Calculated properties

Task: estimate the r²SCAN+U result for NiTaO₄ (nickel tantalum oxide) (space group I4₁md) (T/K = 600).
Answer: phonon frequency at 50% of cumulative κ_lat (grain size 100 nm) 79 cm-1 and phonon frequency at 90% of cumulative κ_lat (grain size 100 nm) 298 cm-1

Q: What does r2SCAN give for ZnMnSe₂ (zinc manganese selenide) (space group P3m1) (T/K = 300)?
A: The phonon frequency at 50% of cumulative κ_lat (grain size 100 nm) is 59 cm-1 and the phonon frequency at 90% of cumulative κ_lat (grain size 100 nm) is 113 cm-1.

Task: estimate the r²SCAN+rVV10 result for InAsS (space group P2₁/m) (T/K = 300).
Answer: phonon frequency at 50% of cumulative κ_lat (grain size 100 nm) 76 cm-1 and phonon frequency at 90% of cumulative κ_lat (grain size 100 nm) 190 cm-1

Q: What does r2SCAN give for GeNb₂O₆ (space group Cc) (T/K = 600)?
A: The phonon frequency at 50% of cumulative κ_lat (grain size 100 nm) is 64 cm-1 and the phonon frequency at 90% of cumulative κ_lat (grain size 100 nm) is 318 cm-1.